Calculated properties

Q: What does optB88-vdW//rev-vdW-DF2 give for the reaction CH2CHCH2* → CH2CHCH* + H* on Ni-terminated δ-Ni2Si(100) (axes b < a < c) precovered with 5.7 SiCl per nm² (1.05 nm² cell) (remark: not checked against measurements; the layer rearranges into a higher form than its reference, and a lower one may exist)?
A: The ΔE_r (each adsorbed species calculated separately) is 0.50 eV.

Q: What does HSE06 give for Au on Si's site in zinc-blende SiGe (F-43m) (an ordered alloy, in its lowest form at each charge) (remark: the spin is unsure; not checked against measurements)?
A: The formation energy relative to the unstrained crystal at -1.5% hydrostatic volume strain, defect charge 0 is 41 meV, the formation energy relative to the unstrained crystal at +1.5% hydrostatic volume strain, defect charge 0 is -42 meV, the formation energy shift for q = 0 under -2% in-plane biaxial strain on (001), energetically preferred orientation is -194 meV, the formation energy shift for q = 0 under +2% in-plane biaxial strain on (001), energetically preferred orientation is -299 meV and the E_form(ε = +1%) − E_form(ε = 0), uniaxial σ ∥ [110], q = 0, lowest-energy orientation is -114 meV.

Task: estimate the ωB97M-V//ωB97X-D3(BJ) result for the gas-phase ligand exchange Cu(acac)2 + SiCl4 → Cu(acac)Cl + SiCl3OC(CH3)(CHC(CH3)(O)) (acac: acetylacetonate).
Answer: Eckart κ(T) for the highest transition state at T = 100 °C 1, Eckart κ(T) for the highest transition state at T = 200 °C 1, Eckart κ(T) for the highest transition state at T = 300 °C 1 and Eckart κ(T) for the highest transition state at T = 400 °C 1

Q: What does HSE06-D3(BJ)//r²SCAN+rVV10 give for the reaction La(C2H5)* + 2 Cl* → La vacancy + LaCl2(C2H5)(g) at a top La atom (originally bonded to 8 Cl) on LaCl3(10-10) facet (1.96 nm² slab cell) (remark: not checked against measurements)?
A: The desorption energy of the volatile etch product is 4.81 eV.

Q: What does HISS give for a Sn_Si-v_Si pair in α-quartz silica (spin state with total moment 0 μB for defect charge -2 and 1 μB for defect charge -3) (remark: the same atoms are lower as another defect; a lower electronic state was found; it has rearranged away from the named sites; one charge is never the lowest (negative U); an unsure charge correction; one vibration describes it poorly; such values missed their lab check)?
A: The Huang–Rhys factor in charge state -2, starting from the geometry of charge state -3 is 100, the effective phonon frequency ħΩ for charge state -2 in the -2/-3 configuration coordinate diagram is 62 meV and the effective phonon frequency ħΩ for charge state -3 in the -2/-3 configuration coordinate diagram is 78 meV.

Task: estimate the HSE06-D3(BJ)//r²SCAN+rVV10 result for the reaction CH3* → CH3(g) (desorption of a radical) at a surface In atom at the trench's edge on otherwise adsorbate-free β2(2×4) InAs(001) (adjacent to a bare arsenic site, in-plane cell area 2.96 nm²) (remark: not checked against measurements).
Answer: E_des 1.38 eV

Task: estimate the ωB97M-V with measured sublimation enthalpies and rev-vdW-DF2's formation energy of the solid result for the reaction Ni(iPr-amd)2(g) + 1/2 [Al(N(CH3)2)3]2(g) → NiAl(s) + 2 CH3CH(CH3)NC(CH3)NC(CH3)CH3(g) + 3/2 HN(CH3)2(g) + 3/2 CH3NCH2(g) + H2(g) (iPr-amd: N,N'-diisopropylacetamidinate) (remark: this method missed its lab check).
Answer: reaction enthalpy at 298 K 2.97 eV

Task: estimate the r²SCAN+rVV10 result for the etch step (*Si)SiCl3 + *Si-Cl → *Si-*Si + SiCl4(g), where the two that stay were already bonded before the step (SiCl4 leaving, with a neighbour's Cl; once the site has reacted with 2 Cl2; Ge in place of one of the site's Si neighbours) on dimer-reconstructed Si(100)-(2×1) surface with each dimer atom capped by one Cl (1.18 nm² slab cell) (remark: not checked against measurements; includes the strain of a crowded layer; other bonds change too).
Answer: surface reaction energy before product desorption -1.16 eV

Task: estimate the HSE06 on r²SCAN geometries result for an O atom (bonded to 2 In and 1 Ga; 3.51 Å from the defect) at an O vacancy with one H 2.3 Å away (charge -1; as H on metal; the missing O was bonded to 1 In and 2 Ga; the metals nearest to the vacant site are Ga at 1.7 Å, In at 1.7 Å, Ga at 2.2 Å, Zn at 3.2 Å and In at 3.2 Å) in amorphous mixed oxide of indium, gallium and zinc in the atomic proportions 2:1:1 (remark: such values missed their lab check; a learned potential made the glass; it may ionize in a larger cell; metals trap two of the electrons, and in HSE06 such forms are almost never as stable as charge +1).
Answer: ¹⁷O C_Q 5.53 MHz

Task: estimate the rev-vdW-DF2 result for SiH2I adsorbed on Si-terminated PtSi(011) (axes b < a < c) carrying 6.3 preadsorbed I per nm² (slab cell with a surface area of 1.58 nm²) (remark: the surface itself rearranges).
Answer: shortest Si_ads–Si_surf distance 2.37 angstrom, longest Si–H bond in the adsorbed species 1.49 angstrom and d(Si–I) in the adsorbate 2.49 angstrom

Q: What does HISS + one-dimensional multiphonon theory with HSE06 coupling give for a Sn_Ga-v_O pair in monoclinic gallium oxide (on an Ga site with 6 O neighbours (mean 2.00 Å) and an O site with 4 Ga neighbours (mean 2.01 Å), total moment 1 μB at q = +2 and 0 μB at q = +1, metastable geometry at q = +2 and +1) (remark: one charge is never the lowest (negative U); the pair isn't bound at some charges; such values missed their lab check badly, and real capture can be far faster)?
A: The electron capture cross-section σ_n at 300 K via direct multiphonon emission, defect charge q = +2 before capture is 3e-14 cm².

Q: What does r2SCAN give for a V_O–H complex near the interface of Al2O3 with Ga-terminated GaAs(001) (0.1 Å into the amorphous Al2O3 from interface 1, the upper cation-terminated (001) face of GaAs against Al2O3) (remark: one site in one model; not checked against measurements)?
A: The binding energy with respect to atomic H (positive = exothermic binding), q = -1 → -1 is 2.99 eV.

Q: What does PBEsol give for Ta self-diffusion along the Σ5 (210)[001] symmetric tilt grain boundary in bcc Ta (remark: the same calculation in r2SCAN missed its lab check)?
A: The tantalum vacancy migration barrier in the [001] direction is 1.50 eV, the tantalum vacancy migration barrier in the [1-20] direction is 0.83 eV, the migration energy of the Ta self-interstitial atom (SIA) in the [001] direction is 1.48 eV and the migration energy of the Ta self-interstitial atom (SIA) in the [1-20] direction is 1.53 eV.

Q: What does LAK on r²SCAN geometries give for an In atom (bonded to 5 O; 3.74 Å from the defect) at interstitial H (charge -1; as H on metal; nearest metals Zn at 1.6 Å, In at 1.9 Å, Ga at 3.4 Å, Zn at 3.5 Å and Zn at 3.5 Å) in amorphous In-Ga-Zn oxide (In:Ga:Zn = 2:1:2) (remark: such values missed their lab check, which had only other elements; a learned potential made the glass; usually not the lowest form at this charge)?
A: The quadrupole coupling constant C_Q of ¹¹⁵In is 119 MHz.

Task: estimate the r²SCAN-D4//ωB97X-D3(BJ) result for the gas-phase abstraction W(CH3)6 + Cl → W(CH2)(CH3)5 + HCl (remark: the same calculation in ωB97M-V missed its lab check on transition metals' reaction enthalpies; a species has a lower, rearranged form).
Answer: enthalpy of reaction at 298 K -42.1 kJ/mol

Task: estimate the r2SCAN result for antimony interstitial migration in periclase (magnesium oxide) (path: the lowest for long-range travel, charge -1) (remark: it may have changed its form; not checked against measurements).
Answer: diffusion barrier with +2% equibiaxial strain applied in the (001) plane (most favourable orientation) 0.656 eV